Calculated properties

formula, case, method, remark, isotropic part of the ¹³⁹La hyperfine tensor [MHz], axial component T of the ¹³⁹La A-tensor (A∥ = a_iso + 2T) [MHz]
A-type lanthanum(III) oxide, "vacancy-Si pair (V(O)–Si(La)), charge +2, spin 1/2, on the O site with 6 La at a mean 2.73 Å, about Cs symmetry, nucleus: La with 6 O at 2.32 to 2.70 Å, 4.14 Å from the atom with the most spin, mean of 2 alike", PBEsol on HSE06 geometries, the isotropic part lacks core polarization, 130, 15.1